- reaction C2* → 2 C* on Al-terminated γ-TiAl(110): rev-vdW-DF2 (remark: not checked against measurements) energy of reaction with all species adsorbed separately -0.37 eV
- dissociation of adsorbed SiBr$_2$I into SiBrI* and Br* on Si-terminated t-MoSi$_2$(112) (tetragonal): optB88-vdW//rev-vdW-DF2 (remark: not checked against measurements) energy of reaction with all species adsorbed separately -0.38 eV
- otherwise H-covered 4H-SiC(000$\bar{1}$), reaction C2H4(g) → C2H4* (addition to dangling bonds; one C atom bonds to each site) at two neighbouring top atoms (bare C and bare C), in-plane supercell area 0.98 nm²: rev-vdW-DF2//r²SCAN+rVV10 (remark: not checked against measurements) energy of reaction, from isolated reactants to product -3.73 eV
- pristine Ru(0001), reaction [CH3S]* + Hf(NMe2)4 → NMe2* + [CH3S]Hf(NMe2)3 (Hf(NMe2)4 = tetrakis(dimethylamido)hafnium) at a full inhibitor layer of methanethiol (bound by MeSH → CH3S* + ½ H2; 6.3 per nm²), less one molecule per cell,, in-plane cell area 1.57 nm²: optB88-vdW//r²SCAN+rVV10 (remark: not checked against measurements) reaction energy from the separated reactants to the separated products 1.51 eV
- elementary step *SiN → *N + *Si on Ir(111): rev-vdW-DF2 (remark: not checked against measurements) energy of reaction with all species adsorbed separately -0.65 eV
- a-Si$_3$N$_4$ with 4.3 NH$_2$/nm² and 4.3 NH/nm², reaction [C2H2N3]* + HfCp(NMe2)3 → NMe2* + [C2H2N3]Hf(C5H5)(NMe2)2 (HfCp(NMe2)3 = (cyclopentadienyl)tris(dimethylamido)hafnium) at a full inhibitor layer of 1,2,4-triazole (bound by triazole + NH2* → C2H2N3* + NH3; 3.4 per nm²), in-plane cell area 1.16 nm²: ωB97M-V//r²SCAN+rVV10 (remark: not checked against measurements; its edge-sharing tetrahedra may be unusually reactive; one patch of a glass that a learned potential made; the slab has a lower form) ΔE$_{rxn}$ (separated reactants → adsorbed products) -2.03 eV
- elementary step *Mo(CH$_3$C(CH$_2$)(CH$_3$)N)((CH$_3$)$_3$CN) → *Mo((CH$_3$)$_3$CN) + *CH$_3$C(CH$_2$)(CH$_3$)N over Mo(110): r²SCAN+rVV10//rev-vdW-DF2 (remark: this method puts whole depositions too far uphill; a ligand is bound by another atom than usual; a bond is so stretched that an adsorbate may be little more than its pieces) energy of reaction with all species adsorbed separately 0.14 eV
- Si0.5Ge0.5(100)-(2×1), with one H on each dimer atom, etch step (*Si)2(*SiH)GeF + HF(g) + H2O(g) → (*Si)(*SiH)GeF2 + *SiH + H2O(g) (HF breaking the Ge-Si back bond, with H2O as the proton's relay), at a site where one Ge atom starts bonded to F at 1.76, Si at 2.40, Si at 2.41, Si at 2.45 Å, 1.22 nm² cell: rev-vdW-DF2//r²SCAN+rVV10 (remark: not checked against measurements; one random arrangement of the alloy; other bonds change too) reaction energy from the separated reactants to the separated products -0.06 eV, energy change from the separated reactants to the products as adsorbed, desorption not included -0.38 eV, desorption energy of the volatile product 0.32 eV
- a-SiO$_2$ slab with 4.1 surface OH per nm², reaction O-[C4H12NSi]* + MoF6 → O-MoF5* + [C4H12NSi]F at a full inhibitor layer of bis(dimethylamino)dimethylsilane (bound by SiMe2(NMe2)2 + H* → SiC4H12N* + C2H7N; 2.1 per nm²), less one molecule per cell,, in-plane cell area 1.45 nm²: r²SCAN+rVV10 (remark: not checked against measurements; one patch of a glass that a learned potential made; the reference layer relaxed to a lower form; the slab has a lower form) ΔE$_{rxn}$ (separated reactants → adsorbed products) -0.05 eV, reaction energy from the separated reactants to the separated products -0.02 eV
- reaction Sc(Me-amd)Cp2* → ScCp2* + Me-amd* on Al/Sc-terminated Al3Sc(111), Me-amd: N,N'-dimethylacetamidinate: RPBE//rev-vdW-DF2 (remark: this method puts whole depositions too far uphill) energy of reaction with all species adsorbed separately 0.57 eV
- pristine Cu(111), reaction [C4H4N]* + Hf(NMe2)4 → NMe2* + [C4H4N]Hf(NMe2)3* (Hf(NMe2)4 = tetrakis(dimethylamido)hafnium) at a full inhibitor layer of pyrrole (bound by pyrrole → C4H4N* + ½ H2; 4.0 per nm²), in-plane cell area 1.48 nm²: r²SCAN+rVV10 (remark: not checked against measurements; a product has no bond to the surface, and might desorb) ΔE$_{rxn}$ (separated reactants → adsorbed products) -0.27 eV
- Ti(NH)Br$_2$*-to-Ti(HBr)NBr* step over the N/Ti-terminated TiN(100) facet: r²SCAN+rVV10//rev-vdW-DF2 (remark: this method puts whole depositions too far uphill) energy of reaction with all species adsorbed separately 3.01 eV